Simulation summary

Crystal  Space group  System  Functional  Remark  Result
YAG (Y3Al5O12)  Ia-3d  B on O's site, with the pure elements as reservoirs  rev-vdW-DF2 with HSE06 band edges  an unsure finite-size correction; not checked against measurements  formation energy with the Fermi level at midgap 7.31 eV; energetically most favorable charge state, Fermi level halfway between VBM and CBM 3 e
sapphire (aluminum oxide)  -  point defect Re$_{Al}$  HSE06  spin-orbit coupling matters here, and is left out; less sure for a partly filled d or f shell; the host's gap may be too narrow  (0/-) thermodynamic transition level above the valence band edge 6.05 eV; (0/-) thermodynamic transition level below the conduction band edge 2.06 eV; (-/2-) thermodynamic transition level above the valence band edge 7.12 eV; (-/2-) thermodynamic transition level below the conduction band edge 0.99 eV